Simulation summary

compound	case	functional	shortest W–Co interatomic distance involving the solute [Å]	shortest W–Si interatomic distance involving the solute [Å]	W solute charge from Bader analysis [e]	W solute Voronoi volume [Å3]
W replacing Si at the Σ11 (113)[1$\bar{1}$0] STGB in fluorite-structure CoSi$_{2}$	most favorable segregation site, 1 solute per 0.94 nm²	DFT-r2SCAN	2.33	2.58	0.82	14.2